- AgSn (space group P21/m): LDA volume 20.9 Å³ per atom
- In2Al5Sb4As3 (space group R3m): HSE06 theoretical bandgap 1.02 eV
- ZrPtAl (space group P63/mmc): r²SCAN ΔH_f -1.03 eV per atom
- Ir2ZnGa (space group P4/mmm): mBEEF electronic DOS in a window of about ±0.2 eV centered on the Fermi energy 0.207 states/eV per atom